r2SCAN molecular dynamics predicts that the recoil ejection of HfF3 from the surface of rearranged form of fluorinated monoclinic HfO2(-111), with F, then modified (O replaced by 2 F: 0.8 per nm²) (center-of-mass impulse on HfF3 along the outward normal, with its Hf atom 1.07 Å below the highest atom and 3 Hf-F bonds to the substrate, cell area 1.31 nm², T = 0 K) (remark: not checked against measurements; it probably comes clear as an ion, and the cost of making it neutral is counted; may be off, as the trajectory didn't conserve energy well) has an estimated residual outward kinetic energy of HfF3 after escape, for a recoil energy of 9.752 eV of 0.43 eV.